DFT results

- PbSiC2 (space group #156), P3m1 order with 12% unlike pairs: DFT-PBEsol (remark: doubtful: it includes the strain energy of another functional's geometry) energy relative to the P63mc ordering 39.53 meV per atom
- ZrSiC2 (space group #156), P3m1 order with 12% unlike pairs: PET-OMAD-S (machine-learned potential) energy relative to the P63mc ordering -71.67 meV per atom